Computed values

| crystal | symmetry | system | method | remark | result |
|---|---|---|---|---|---|
| (010) Hg₄CdSSe₄ surface | Imm2, No. 44 | 8.6 Å thick | r2SCAN meta-GGA | - | ionization energy 5.6 eV |
| LiSb₃O₄Cl₂ | Amm2, No. 38 | bismuth dopant on an antimony site (site 1 of 3), on 1 of 9 sublattice sites | PBE0 | - | computed widest gap near the Fermi level 3.627 eV; computed gap between filled and empty levels 3.627 eV |
| Sn₃TaSe₈ | P3̄m1, No. 164 | neutral selenium antisite on the tin site (site 1 of 2), 36-atom host supercell | r2SCAN+D3(BJ) | - | mean outward shift of the defect site's first shell of neighbours -0.036 Å; largest shift of a host atom 0.043 Å |
| NiCo₁₀Fe | Pmm2, No. 25 | - | PET-OMat-S (machine-learned potential) | - | volume 11 Å³ per atom |
| B-V2O5 | C2/c | Bi substituting for V, 1 in 8 | r2SCAN meta-GGA | - | lattice constant a 12.11 Å; lattice constant b 4.712 Å; lattice constant c 5.393 Å; mean distance from the doped site to its 3 nearest neighbours 2.050 Å; change in volume per atom 4.802 % |
| Zr3Nb4N7 | Cm | neutral Zr vacancy (site 2 of 3), 42-atom cell | HISS | - | density of states within about 0.4 eV of the Fermi level 0.119 states/eV per atom |
| KAs₄O₆Br | P6/mmm, No. 191 | neutral copper interstitial, vs. pure elements, 36 atoms/cell | HSE06 hybrid DFT | doubtful: it includes the strain energy of another functional's geometry | formation energy 2.7 eV |
| Al₂PAs | Pca2₁, No. 29 | - | PET-OMat-S (machine-learned potential) | - | volume 20 Å³ per atom |
| ZnCuLuAs₂ | P3m1, No. 156 | - | WC | - | density of states within about 0.2 eV of the Fermi level 0.065 states/eV per atom |
| Sn₃Ni₄Pd₄Ge | Cm, No. 8 | - | MACE-MPA-0 (machine-learned potential) | - | volume 16 Å³ per atom |
| Zn₂Au₂Ca₃Sb₄ | P3̄m1, No. 164 | neutral antimony antisite on the zinc site, 44-atom host supercell | r2SCAN+D3(BJ) | - | density of states within about 0.4 eV of the Fermi level 0.142 states/eV per atom |
| (112̄0) MgRbSbBr₆ surface | P312, No. 149 | 3.5 Å thick | HSEsol | doubtful: it includes the strain energy of another functional's geometry | surface energy 0.2 J/m² |
| CuGeAsS | R3m | (11-20) surface, 7.6 Å film | GGA-PBEsol | - | ionization energy 5.0 eV |
| BiIn₂LaSe₄ | P2/m, No. 10 | arsenic dopant on a selenium site (next to 2 Bi, 3 In and 1 La), on 1 of 16 sublattice sites | r2SCAN meta-GGA | - | substitution energy 1.2 eV |
| In₂AuPd | P3̄m1, No. 164 | - | BEEF-vdW | - | density of states within about 0.2 eV of the Fermi level 0.438 states/eV per atom; mean Fermi velocity 8.872 10⁵ m/s |
| SnPtRhSc | I4̄m2, No. 119 | iron dopant on a rhodium site, on 1 of 8 sublattice sites | r2SCAN meta-GGA | - | substitution energy 2.0 eV |